compound & functional & remark & static dielectric constant \\
\hline
a-Si0.51Mg0.23Al0.21B0.05O1.64 & r2SCAN & a learned potential made the glass & 5.76 \\